DFT results

With r2SCAN+U, we obtain for triclinic BaSrLaWO$_6$ [P-1] a saturation magnetization of 0.075 T. Calculations on Sc6FeAs2 [P-62m] with r2SCAN yield an ε$_2$ at 3 eV excluding the intraband (Drude) term of 11 and an ε$_2$ at 5 eV excluding the intraband (Drude) term of 8.3. With r2SCAN+U, we obtain for Ba2MnScO6 [Fm-3m] an ε$_2$ at 0.5 eV excluding the intraband (Drude) term of 3.1, an ε$_2$ at 0.75 eV excluding the intraband (Drude) term of 1.4, an ε$_2$ at 1 eV excluding the intraband (Drude) term of 0.35, an ε$_2$ at 1.25 eV excluding the intraband (Drude) term of 0.14, an ε$_2$ at 1.5 eV excluding the intraband (Drude) term of 0.18 and an ε$_2$ at 2 eV excluding the intraband (Drude) term of 0.31. With r2SCAN+rVV10, we obtain for Ag₂CeRb₂Se₄ [C2/m, no. 12] a compression modulus of 35 GPa. With r2SCAN+rVV10, we obtain for monoclinic HfZrSe$_6$ [Pm] a Zr NQCC (absolute value) of 3.60 MHz and a highest zero-field quadrupole resonance frequency of the Zr nuclei of 1.04 MHz. With r2SCAN, we obtain for Ba2ScPd3As4 [P-4m2] an atomic volume of 22 Å³ per atom. Calculations on hexagonal TaMoSe$_2$S$_2$ [P-6m2] with r2SCAN+rVV10 yield a perceptual lightness L* of 67, an a* of -3, a CIELAB b* of -5 and a CIELAB chroma of 6. With r2SCAN+rVV10, we obtain for monoclinic C$_{13}$H$_{12}$Cl$_2$O$_5$ [P2$_1$] a C 2p PDOS per atom integrated over occupied states of 2.6, an occupied C 2p band center relative to the valence band maximum of -5.40 eV, a H 1s PDOS per atom integrated over occupied states of 0.6, an occupied H 1s band center relative to the valence band maximum of -5.83 eV, an O 2p PDOS per atom integrated over occupied states of 4.4 and an occupied O 2p band center relative to the valence band maximum of -4.62 eV. Calculations on Mg4CdIn3 [P4/mmm] with r2SCAN yield a R(450 nm) of 81 %, a R(550 nm) of 86 %, a R(633 nm) of 82 % and a R(650 nm) of 81 %. With r2SCAN shifted to the HSE06 gap, we obtain for monoclinic BaCuBS$_3$ [C2/m] a 589 nm refractive index for polarization 13° off the c-axis of 2.26, a refractive index for 589 nm light polarised at an angle of 11° to the a-axis of 2.45 and a n$_b$(589 nm) of 3.29. With HSE06, we obtain for K2Np2HfSe6 [C2/m] a calculated bandgap of 1.2 eV. Calculations on monoclinic Pd$_3$Ag$_2$Au$_6$ [C2/m] with r2SCAN yield a C11 of 208 GPa, a C12 of 134 GPa, a C13 of 118 GPa, a C22 of 184 GPa, a C23 of 138 GPa and a C33 of 202 GPa. Calculations on tetragonal La$_6$PdAg [I4/mmm] with r2SCAN yield an atomic volume of 32 Å³ per atom. With r2SCAN, we obtain for orthorhombic ZrIrSi$_2$ [Cmcm] an average interband ε₂ between 800 and 2500 nm of 35. With r2SCAN, we obtain for Pd5In2 [Pnma] a Pd-4d N(E$_F$) per eV per Pd atom of 0.18, an In-5s N(E$_F$) per eV per In atom of 0.082 and an In-5p N(E$_F$) per eV per In atom of 0.20. Calculations on cubic HfNi$_4$Au [F-43m] with r2SCAN yield a ΔH$_f$ of -0.4 eV/atom.